First-principles data

FePdSi4 (iron palladium silicide) (space group R-3m), -2.25% biaxial strain in the (0001) plane, other dimensions held
functional: r2SCAN
average DOS within approximately ±0.2 eV of the Fermi level: 0.278 states/eV per atom
energy relative to the unstrained structure: 18.76 meV/atom
mean in-plane normal stress in the tension-positive convention: -9.925 GPa